Calculated properties

DFT (PBEsol) gives tetragonal GdSb2 [#129] a density of states within about 0.4 eV of the Fermi level of 0.677 states/eV per atom and a largest spin moment on one atom of 6.807 μB.
DFT (r2SCAN) gives rhombohedral Pb3Be4S3Te4 [#160] (on the lattice of Hg3Be4S3Te4) a density of states within about 0.4 eV of the Fermi level of 0.143 states/eV per atom.
BLYP predicts that Mn2Co3Zn [P-3m1] has a density of states within about 0.4 eV of the Fermi level of 1.163 states/eV per atom, a spin polarisation near the Fermi level of 37.89 % and a largest spin moment on one atom of 2.803 μB.
DFT (PBEsol) predicts that orthorhombic ordered TiMo0.5W0.5Ag3Al3 [#69] has a density of states within about 0.4 eV of the Fermi level of 0.702 states/eV per atom.
DFT (r2SCAN) predicts that monoclinic Nb2MnSe4 [#12] (no spin) has a density of states within about 0.4 eV of the Fermi level of 0.685 states/eV per atom.
DFT (r2SCAN) predicts that monoclinic SnHg2Mg3Se6 [#5] has a density of states within about 0.4 eV of the Fermi level of 0.109 states/eV per atom.
MS2 gives hexagonal W3GaC2 [#194] a density of states within about 0.4 eV of the Fermi level of 0.605 states/eV per atom.
DFT (r2SCAN) predicts that triclinic Al4NP2Sb [#1] has a density of states within about 0.4 eV of the Fermi level of 0.116 states/eV per atom and an energy relative to the Pm order with 46% unlike pairs of -18.77 meV/atom.
BEEF-vdW gives tetragonal La4Ni8AgPtSb6 [#121] a density of states within about 0.4 eV of the Fermi level of 0.642 states/eV per atom.
DFT (r2SCAN) gives triclinic Sc2W2BC2 [#1] (-0.8% biaxial strain in the (001) plane) a density of states within about 0.4 eV of the Fermi level of 0.393 states/eV per atom, an energy relative to the unstrained cell of 2.188 meV/atom and a mean in-plane stress, positive in tension of -3.325 GPa.
r2SCAN+rVV10 predicts that monoclinic CrAsS2 [#12] (on the lattice of CrSbS2) has a density of states within about 0.4 eV of the Fermi level of 0.280 states/eV per atom and a largest spin moment on one atom of 2.866 μB.
DFT (PBEsol) predicts that BaNb7O9 [P4/mmm] has a density of states within about 0.4 eV of the Fermi level of 0.280 states/eV per atom.
DFT (r2SCAN) predicts that monoclinic MoAu5 [#10] (-0.8% biaxial strain in the (001) plane) has a density of states within about 0.4 eV of the Fermi level of 0.491 states/eV per atom and a largest spin moment on one atom of 2.301 μB.
DFT (LDA) predicts that monoclinic Ge6Si5C5 [#8] (at 2 GPa) has a density of states within about 0.4 eV of the Fermi level of 0.229 states/eV per atom.
EV93 gives tetragonal Fe2AgGa3 [#123] (spins alternating (100) planes) a density of states within about 0.4 eV of the Fermi level of 0.758 states/eV per atom and a largest spin moment on one atom of 0.870 μB.
HISS gives Ta8Co2AlGa [P422] a density of states within about 0.4 eV of the Fermi level of 0.507 states/eV per atom.
hybrid DFT (HSE06) predicts that triclinic MoWCoNi2Si4 [#1] has a density of states within about 0.4 eV of the Fermi level of 0.331 states/eV per atom.
DFT (LDA) gives trigonal TiReS4 [#164] (at 1 GPa) a density of states within about 0.4 eV of the Fermi level of 0.631 states/eV per atom and a largest spin moment on one atom of 0.000 μB.
rev-vdW-DF2 predicts that monoclinic Zr3TaSe8 [#12] has a density of states within about 0.4 eV of the Fermi level of 0.333 states/eV per atom.
DFT (PBEsol) predicts that Pt3Pd4Ge4 [P3m1] has a density of states within about 0.4 eV of the Fermi level of 0.317 states/eV per atom.
vdW-DF gives tetragonal Sr3Ga2Se6 [#139] a density of states within about 0.4 eV of the Fermi level of 0.272 states/eV per atom.
r2SCAN+D3(BJ) gives tetragonal CuSn2O3 [#99] (on the lattice of CdSn2O3) a density of states within about 0.4 eV of the Fermi level of 0.273 states/eV per atom.
rev-vdW-DF2 predicts that trigonal MoSn3Se8 [#164] has a density of states within about 0.4 eV of the Fermi level of 0.335 states/eV per atom.
DFT (LDA) gives Sc6GeTe4S [C2/m] a density of states within about 0.4 eV of the Fermi level of 0.587 states/eV per atom.
DFT (PBEsol) predicts that monoclinic CoPt3 [#12] (spins 90° spiral) has a density of states within about 0.4 eV of the Fermi level of 1.521 states/eV per atom, a largest spin moment on one atom of 1.727 μB and an energy relative to the parallel start of 224.9 meV per Co atom. As measured, CoPt3 (L1_2 ordered, Pm-3m) has an ordered moment of 1.64 μB (for Co, bulk, chemically ordered, polarized neutron scattering).
SOGGA11 predicts that orthorhombic Cu2ZnGeSTe3 [#38] (at 1.5 GPa) (remark: doubtful: it relaxed to a cell whose proportions differ from the given one's by over 8%) has a density of states within about 0.4 eV of the Fermi level of 0.352 states/eV per atom.
DFT (PBEsol) gives Pu2C3-type diyttrium tricarbide a density of states within about 0.4 eV of the Fermi level of 0.358 states/eV per atom.
DFT (PBEsol) predicts that rhombohedral NbAs6O12 [#148] has a density of states within about 0.4 eV of the Fermi level of 0.242 states/eV per atom.
DFT (LDA) predicts that trigonal CsLiAgF6 [#163] (remark: doubtful: the average over energy may be far from the value at the Fermi level itself, and can even change the other way) has a density of states within about 0.4 eV of the Fermi level of 0.602 states/eV per atom.
DFT (r2SCAN) gives Mn3GaVSe8 [R3m] (-1% biaxial strain in the (0001) plane) (remark: doubtful) a density of states within about 0.4 eV of the Fermi level of 0.267 states/eV per atom, a spin polarisation near the Fermi level of 49.92 % and a largest spin moment on one atom of 2.960 μB.
HSE12s predicts that orthorhombic Hf11Mo [#71] has a density of states within about 0.4 eV of the Fermi level of 0.878 states/eV per atom.
r2SCAN+D3(BJ) predicts that cubic As (arsenic) [#221] has a density of states within about 0.4 eV of the Fermi level of 0.260 states/eV per atom.